Simulation summary

Within r2SCAN, CDP [P2₁/m, No. 11] (remark: doubtful: two programs disagree under PBEsol) is found to have a lowest zone-center optical phonon frequency (negative if imaginary) of -773.6 1/cm.
TiFeCoNi [Pmm2, No. 25] was studied in MACE-MPA-0 (machine-learned potential), where its lowest zone-center optical phonon frequency (negative if imaginary) equals 140.6 1/cm.
W₃Mo₅ [C2/m, No. 12] was studied in PET-OMAD-S (machine-learned potential), where its lowest zone-center optical phonon frequency (negative if imaginary) equals 115.5 1/cm.
Within PET-OMat-S (machine-learned potential), Mg₂Pd [P6₂22, No. 180] is found to have a lowest zone-center optical phonon frequency (negative if imaginary) of 43.66 1/cm.
Within PBEsol, Li2O [Fm-3m] (+2.4% biaxial strain in the (110) plane) is found to have a lowest zone-center optical phonon frequency (negative if imaginary) of 391.8 1/cm.
cubic BZO [Pm3̄m, No. 221] (+2.4% strain along [111], no Poisson relaxation) was studied in PBEsol, where its lowest zone-center optical phonon frequency (negative if imaginary) equals 76.55 1/cm.
Ge₂Si [C2/m, No. 12] ((001) plane strained biaxially by +1%) was studied in AM05, where its lowest zone-center optical phonon frequency (negative if imaginary) equals 85.36 1/cm.
Bi₃Sb₅ [R3m, No. 160] was studied in SevenNet-l3i5 (machine-learned potential), where its lowest zone-center optical phonon frequency (negative if imaginary) equals 33.21 1/cm.